crystal	symmetry	system	theory	remark	result
dolomite-type BaSn(BO3)2	-	hole transport	HSE06+SOC	The holes are so heavy that they may hop rather than move in bands, which the calculation assumes	Seebeck coefficient α for a doping density of 1e+18/cm³ at 900 K 867 μV/K; Seebeck coefficient α for a doping density of 1e+19/cm³ at 900 K 668 μV/K; Seebeck coefficient α for a doping density of 1e+20/cm³ at 900 K 470 μV/K; Seebeck coefficient α for a doping density of 1e+21/cm³ at 900 K 270 μV/K
LaAgO3	Pbcm	electrons as charge carriers	r²SCAN+SOC	The undoped crystal's own electrons and holes change the coefficient by 10 μV/K or more up to 10¹⁸ per cm³ at 900 K, and the second set's often at heavier doping and lower temperature too. Those values hang on the gap, and on giving electrons and holes the same relaxation time. r2SCAN usually makes a gap too narrow. HSE06 gives these bands a gap of 2.71 eV	Seebeck coefficient α for a doping density of 1e+18/cm³ at 900 K -818 μV/K; Seebeck coefficient α for a doping density of 1e+19/cm³ at 900 K -642 μV/K; Seebeck coefficient α for a doping density of 1e+20/cm³ at 900 K -444 μV/K; Seebeck coefficient α for a doping density of 1e+21/cm³ at 900 K -249 μV/K
ZrP2Se6	R3	hole transport	r²SCAN+SOC	-	Seebeck coefficient α for a doping density of 1e+18/cm³ at 900 K 760 μV/K; Seebeck coefficient α for a doping density of 1e+19/cm³ at 900 K 562 μV/K; Seebeck coefficient α for a doping density of 1e+20/cm³ at 900 K 364 μV/K; Seebeck coefficient α for a doping density of 1e+21/cm³ at 900 K 166 μV/K
Ba2Zn7F18	P-1	electrons as charge carriers	r²SCAN+SOC	-	Seebeck coefficient α for a doping density of 1e+18/cm³ at 900 K -547 μV/K; Seebeck coefficient α for a doping density of 1e+19/cm³ at 900 K -350 μV/K; Seebeck coefficient α for a doping density of 1e+20/cm³ at 900 K -166 μV/K